Computed values

With r2SCAN+rVV10, we obtain for the etch step *NbF + *F → NbF2(g) (the Nb is an adatom, and takes F from the terrace) on (110) surface of niobium carrying 0.8 F per nm² on the terrace (simulation cell with a 1.23 nm² cross-section parallel to the surface) a Nb-F separation at the saddle point (bond formed in the reaction) of 2.67 Å, a Nb–F distance at the saddle point, shorter of two bonds broken by the reaction of 2.70 Å, a Nb–F distance at the saddle point, longer of two bonds broken by the reaction of 4.14 Å and a lower bound on the imaginary frequency of the transition state of 146 cm^-1.